First-principles data

According to PBE0-D3(BJ)/SMD//B3LYP-D4, the aqueous cleavage of the Hf-O bond of Hf(OH)3-OSi(OH)3 (a cluster model of a silicate of Hf) by HF (3 further explicit waters, etchant at 1 mol/L, a path on which the metal first binds the new group) (remark: this method missed its lab check; includes the metal's uptake of water; the metal may hold too few waters; forms with a further bridge, which can be much lower, were left out) has a Gibbs energy of activation Δ‡G for TS1 measured from the isolated reactants (formation of the Hf-F bond, 25 °C) of -5.3 kJ/mol and a ΔG(TS3, Hf–O cleavage) vs. separated reactants at 25 °C of -13.1 kJ/mol.

According to PBE0-D3(BJ)/SMD//B3LYP-D4, aqueous-phase scission of the hafnium–oxygen bond in Hf(OH)3-OHf(OH)3 (a molecular model for HfO2) by H3PO4 (1 further explicit water, etchant at 1 mol/L, a path on which the metal first binds the new group) (remark: this method missed its lab check; in ωB97M-V/SMD it lies below a neighboring minimum, so is no barrier from that side; includes the metal's uptake of water; the metal may hold too few waters; forms with a further bridge, which can be much lower, were left out) has a Gibbs energy of activation Δ‡G for TS1 measured from the isolated reactants (formation of the Hf-O bond, 25 °C) of -50.7 kJ/mol.

According to LC-ωPBE-D3(BJ)/SMD//B3LYP-D4, aqueous HF2⁻ cleavage of the Si-As bond of the SiF3-AsH2 cluster, a model of arsenic-doped silicon (3 further explicit waters, etchant at 1 mol/L, associative path) (remark: this method missed its lab check; no saddle was found, so a constrained structure stands in for it) has a Gibbs energy of activation Δ‡G for TS1 measured from the isolated reactants (formation of the Si-F bond, 25 °C) of 34.2 kJ/mol.

At the PBE0-D3(BJ)/SMD//B3LYP-D4 level, the aqueous cleavage of the Si-Si bond of SiF2-Si on an edge of a ten-atom cage cut from silicon and capped with H, as on a (100) face (a cluster model of silicon) by acid hydrolysis with H3O⁺ (3 further explicit waters, etchant at 1 mol/L, associative path) (remark: this method missed its lab check; no saddle was found, so a constrained structure stands in for it; probably too high, as the hydronium must stay beside the bond) shows a Gibbs energy of activation Δ‡G for TS1 measured from the isolated reactants (formation of the Si-O bond, 25 °C) of 75.2 kJ/mol and a ΔG_rel(TS3) vs. separated reactants, Si-Si dissociation, 25 °C of 136.7 kJ/mol.

At the r2SCAN-D4/SMD//B3LYP-D4 level, the wet chemical oxidation of the Cd-Se bond in CdSe (cluster model Cd(OH)(H2O)2-SeH) by aqueous Br2 (3 further explicit waters, etchant at 1 mol/L, multistep oxidation) (remark: this method missed its lab check; no saddle was found, so a constrained structure stands in for it; includes the metal's uptake of water; the metal may hold too few waters) shows a Gibbs energy of activation Δ‡G for TS1 measured from the isolated reactants (formation of the Se-Br bond, 25 °C) of 9.4 kJ/mol and a Gibbs free energy of TS3 (Se-Br bond formation) relative to the separated reactants at 25 °C of -82.7 kJ/mol.

According to ωB97M-V/C-PCM//B3LYP-D4, the aqueous cleavage of the Si-N bond of SiF3-N(SiH3)2 (a cluster model of silicon nitride) by water (4 further explicit waters, in pure water, associative path) (remark: this method missed its lab check; no saddle was found, so a constrained structure stands in for it) has a Gibbs energy of activation Δ‡G for TS1 measured from the isolated reactants (formation of the Si-O bond, 25 °C) of 41.4 kJ/mol.

According to DLPNO-CCSD(T)/CBS//B3LYP-D4 plus ωB97M-V/SMD solvation, the aqueous cleavage of the Si-B bond of SiF3-BH3⁻ (a cluster model of boron-doped silicon) by HF (3 further explicit waters, etchant at 1 mol/L, associative path) (remark: this method missed its lab check; in ωB97M-V/SMD it lies below a neighboring minimum, so is no barrier from that side) has a free energy of TS1 (Si–F formation with H transfer) relative to the isolated reactants at 25 °C of 85.3 kJ/mol.

According to ωB97M-V/C-PCM//B3LYP-D4, the aqueous-phase oxidation of SiF3-SiH3 (a model cluster for silicon) by HO2⁻ at the Si-Si bond (3 further explicit waters, etchant at 1 mol/L, multistep oxidation) (remark: this method missed its lab check) has a Gibbs energy change at 25 °C on going from the separated reactants to transition state 1 (Si-O formation accompanied by 2 H transfers) of 32.2 kJ/mol, a relative Gibbs energy of intermediate 1 (adduct, 25 °C, separated reactants = 0) of -70.5 kJ/mol, a free energy of the second transition state (Si-O bond formation with 3 hydrogen transfers) with respect to the isolated reactants at 25 °C of -0.2 kJ/mol, a Gibbs free energy of the second intermediate (adduct) relative to the separated reactants at 25 °C of -42.9 kJ/mol and a relative free energy ΔG of the adduct INT3 at 25 °C with the separated reactants as reference of -62.6 kJ/mol.

At the ωB97M-V/C-PCM//B3LYP-D4 level, the oxidation of the In–As bond in In(OH)2(H2O)-AsH2 (a cluster model of InAs) by aqueous H2O2 in the presence of H3O⁺ (3 further explicit waters, etchant at 1 mol/L, its parts already together, multistep oxidation) (remark: this method missed its lab check; probably too high, as this functional overestimates saddles with a long O-O bond; includes the metal's uptake of water; the metal may hold too few waters) shows a Gibbs energy of the first transition state relative to the separated reactants, As-O forms and O-O breaks, 25 °C of 30.4 kJ/mol.

At the PBE0-D3(BJ)/SMD//B3LYP-D4 level, the aqueous cleavage of the Sn-O bond of Sn(CH3)(OH)2-OSn(OH)2CH3 (a cluster model of a tin-oxo resist) by two HF (3 further explicit waters, etchant at 1 mol/L, its parts already together, a path on which the metal first binds the new group) (remark: this method missed its lab check; includes the metal's uptake of water; the metal may hold too few waters; forms with a further bridge, which can be much lower, were left out) shows a free energy of TS1 (Sn–F formation with H transfer) relative to the isolated reactants at 25 °C of -6.0 kJ/mol, a ΔG for forming the first intermediate, with the bond unbroken and a new non-water ligand on the metal, from the separate reactants at 25 °C of -43.3 kJ/mol, a free energy of the second transition state (Sn–F bond formation and hydrogen transfer) with respect to the isolated reactants at 25 °C of -28.8 kJ/mol, a Gibbs free energy of the second intermediate (bond intact, new non-water ligand on the metal) relative to the separated reactants at 25 °C of -64.7 kJ/mol and a ΔG(TS3, Sn–O cleavage) vs. separated reactants at 25 °C of -35.1 kJ/mol.

According to LC-ωPBE-D3(BJ)/SMD//B3LYP-D4, the aqueous reaction of HF with SiF3–N(SiH3)2 (a molecular model of silicon nitride) to cleave the Si–N linkage (6 further explicit waters, etchant at 1 mol/L, associative path) (remark: this method missed its lab check; no saddle was found, so a constrained structure stands in for it) has a free energy of TS1 (Si–F formation with H transfer) relative to the isolated reactants at 25 °C of 32.6 kJ/mol.

According to PBE0-D3(BJ)/SMD//B3LYP-D4, the aqueous cleavage of the Hf-O bond of Hf(OH)3-OHf(OH)3 (a cluster model of HfO2) by H2SO4 (3 further explicit waters, etchant at 1 mol/L, its parts already together, a path on which the metal first binds the new group) (remark: this method missed its lab check; includes the metal's uptake of water; the metal may hold too few waters; forms with a further bridge, which can be much lower, were left out) has a Gibbs energy of activation Δ‡G for TS1 measured from the isolated reactants (formation of the Hf-O bond, 25 °C) of -109.6 kJ/mol.

According to ωB97M-V/C-PCM//B3LYP-D4, the SiF3-NHSiH3 + H2O reaction in aqueous solution (Si–N cleavage, silicon nitride cluster model) (4 further explicit waters, in pure water, associative path) (remark: this method missed its lab check; no saddle was found, so a constrained structure stands in for it) has a Gibbs energy of activation Δ‡G for TS1 measured from the isolated reactants (formation of the Si-O bond, 25 °C) of 31.0 kJ/mol and a ΔG(isolated reactants → Si–N cleavage TS4) at 25 °C of 3.7 kJ/mol.

At the ωB97M-V/C-PCM//B3LYP-D4 level, H3PO4(aq) cleavage of the Si-O linkage in Si(OH)3-OAl(OH)3⁻, a cluster representing Al silicate (3 further explicit waters, etchant at 1 mol/L, associative path) (remark: this method missed its lab check; includes the metal's uptake of water; the metal may hold too few waters; forms with a further bridge, which can be much lower, were left out) shows a Gibbs energy of activation Δ‡G for TS1 measured from the isolated reactants (formation of the Si-O bond, 25 °C) of 47.4 kJ/mol and a relative Gibbs energy of intermediate 1 (adduct, 25 °C, separated reactants = 0) of 21.8 kJ/mol.

At the r2SCAN-D4/SMD//B3LYP-D4 level, the neutral aqueous hydrolysis of SiH2(OH)-H at the Si–H bond (3 further explicit waters, in pure water, associative path) (remark: this method missed its lab check; in ωB97M-V/SMD it lies below a neighboring minimum, so is no barrier from that side) shows a Gibbs energy change at 25 °C on going from the separated reactants to transition state 1 (Si-O formation accompanied by 2 H transfers) of 77.4 kJ/mol.

According to PBE0-D3(BJ)/SMD//B3LYP-D4, SiH2(GeH3)–OH + H2O (aqueous Si–O cleavage assisted by H3PO4, SiGe cluster model) (3 further explicit waters, etchant at 1 mol/L, associative path) (remark: this method missed its lab check; in ωB97M-V/SMD it lies below a neighboring minimum, so is no barrier from that side) has a free energy of TS1 (Si–O formation with H transfer) relative to the isolated reactants at 25 °C of 43.4 kJ/mol and a Gibbs free energy of TS2 (Si–O bond cleavage with H transfer) relative to the separated reactants at 25 °C of 52.6 kJ/mol.

At the ωB97M-V/SMD//B3LYP-D4 level, the breaking of the silicon–silicon bond in SiF3-SiH3 (a molecular model of silicon) by the F⁻ anion with the NH4⁺ cation in water (3 further explicit waters, etchant at 1 mol/L, its parts already together, associative path) (remark: this method missed its lab check; no saddle was found, so a constrained structure stands in for it) shows a Gibbs energy of activation Δ‡G for TS1 measured from the isolated reactants (formation of the Si-F bond, 25 °C) of 29.4 kJ/mol.

According to r2SCAN-D4/SMD//B3LYP-D4, the aqueous cleavage of the Si-Br bond of Si(SiH3)3-Br (a cluster model of silicon after a halogen's etch) by F⁻ (6 further explicit waters, etchant at 1 mol/L, associative path) (remark: this method missed its lab check; no saddle was found, so a constrained structure stands in for it) has a Gibbs energy of activation Δ‡G for TS1 measured from the isolated reactants (formation of the Si-F bond, 25 °C) of 26.0 kJ/mol and a Gibbs free energy of TS2 (Si–Br bond cleavage) relative to the separated reactants at 25 °C of -22.5 kJ/mol.

According to PBE0-D3(BJ)/SMD//B3LYP-D4, Si–N bond scission by aqueous HF/H3PO4 in the SiN_x model cluster Si(NH2)F2-NHSiH3 (3 further explicit waters, etchant at 1 mol/L, its parts already together, associative path) (remark: this method missed its lab check; no saddle was found, so a constrained structure stands in for it) has a free energy of TS1 (Si–O formation with H transfer) relative to the isolated reactants at 25 °C of 38.7 kJ/mol.

At the PBE0-D3(BJ)/SMD//B3LYP-D4 level, the aqueous cleavage of the Ge-Ge bond of Ge(OH)2F-GeH3 (a cluster model of germanium) by HF2⁻ (3 further explicit waters, etchant at 1 mol/L, associative path) (remark: this method missed its lab check; the vibrations don't confirm a saddle) shows a Gibbs energy of activation Δ‡G for TS1 measured from the isolated reactants (formation of the Ge-F bond, 25 °C) of 31.8 kJ/mol.

According to ωB97M-V/C-PCM//B3LYP-D4, the edge-site SiHF-Si bond of a Si10 cluster model of H-terminated Si(100), oxidized in water by H2O2 + F⁻ (3 further explicit waters, etchant at 1 mol/L, its parts already together, multistep oxidation) (remark: this method missed its lab check; no saddle was found, so a constrained structure stands in for it) has a Gibbs energy of activation Δ‡G for TS1 measured from the isolated reactants (formation of the Si-O bond, 25 °C) of 34.7 kJ/mol.

According to r2SCAN-D4/SMD//B3LYP-D4, the aqueous cleavage of the Si-C bond of SiF3-C≡CH (a cluster model of a low-k film, as made or after a plasma) by water (3 further explicit waters, in pure water, associative path) (remark: this method missed its lab check; no saddle was found, so a constrained structure stands in for it; in ωB97M-V/SMD it lies below a neighboring minimum, so is no barrier from that side) has a Gibbs energy of activation Δ‡G for TS1 measured from the isolated reactants (formation of the Si-O bond, 25 °C) of 16.1 kJ/mol.

According to ωB97M-V/SMD//B3LYP-D4, the aqueous cleavage of the Si-Ge bond of Si(GeH3)(OH)2-GeH3 (a cluster model of SiGe) by water (3 further explicit waters, in pure water, associative path) (remark: this method missed its lab check) has a Gibbs energy of activation Δ‡G for TS1 measured from the isolated reactants (formation of the Si-O bond, 25 °C) of 58.1 kJ/mol, a relative Gibbs energy of intermediate 1 (adduct, 25 °C, separated reactants = 0) of 54.3 kJ/mol, a Gibbs free energy of TS2 (Si–Ge bond cleavage with H transfer) relative to the separated reactants at 25 °C of 69.8 kJ/mol and a Gibbs free energy of the second intermediate (bond cleaved, new group on the central atom) relative to the separated reactants at 25 °C of 46.0 kJ/mol.

At the PBE0-D3(BJ)/SMD//B3LYP-D4 level, the Si(SiH3)3-H + HO2⁻ reaction (aqueous Si-H oxidation, cluster model of Si) (1 further explicit water, etchant at 1 mol/L, multistep oxidation) (remark: this method missed its lab check; in ωB97M-V/SMD it lies below a neighboring minimum, so is no barrier from that side; with so few waters the separated reactants lie too high, so the etchant seems too reactive) shows a Gibbs energy of activation Δ‡G for TS1 measured from the isolated reactants (formation of the Si-O bond, 25 °C) of 32.5 kJ/mol.